Computed values

antiperovskite La3InO [Pm-3m], Bi substituting for In, 1 in 8
functional: PET-OMAD-S (machine-learned potential)
substitution energy E$_{sub}$: -0.86 eV

Ca$_2$RhPt$_3$Si$_4$ [C222], Sc$_\text{Ca}$ defect, 1 in 6
functional: DFT-HSE06
substitution energy E$_{sub}$: -0.36 eV

CuAl7 [Cm], In substituting for Al (next to 8 Al and 4 Cu), 1 in 42
functional: DFT-PBEsol
substitution energy E$_{sub}$: 0.60 eV

Hf$_2$TaS$_5$Te [P3m1], P$_\text{S}$ defect (site 4 of 5), 1 in 20
functional: rVV10
substitution energy E$_{sub}$: 2.44 eV